First-principles data

DFT (r2SCAN) gives triclinic Sr2CdTcO6 (space group No. 2) a ΔEf of -2.2 eV/atom. DFT (r2SCAN) gives orthorhombic Zr3Rh2Cu (space group No. 65) a 4d-projected local density of states at the Fermi level per eV per zirconium atom of 0.85, a 4d-projected local density of states at the Fermi level per eV per rhodium atom of 0.52 and a 3d-projected local density of states at the Fermi level per eV per copper atom of 0.12. DFT (r2SCAN) predicts that orthorhombic YCoC2 (space group No. 38) has a 4d-projected local density of states at the Fermi level per eV per yttrium atom of 0.26, a 3d-projected local density of states at the Fermi level per eV per cobalt atom of 0.79 and a 2p-projected local density of states at the Fermi level per eV per carbon atom of 0.13. hybrid DFT (HSE06) predicts that Cu6MnTaSe8 (space group F-43m) has a calculated band-gap energy of 0.6 eV.